GGA-PBEsol predicts that the band of the C-H stretch of CH bonded to two C and O (3 modes per cell) at the reacting site after the step O-H* + Hf(OiPr)4 → O-Hf(OiPr)3* + iPrOH on (101) surface of α-cristobalite SiO₂ with 4.9 Q³ silanols/nm² (1.6 nm² cell) (remark: not checked against measurements; another conformer than in r2SCAN+rVV10; the product may have lower forms) has an IIR per cell (E ⊥ surface) of 42 km/mol.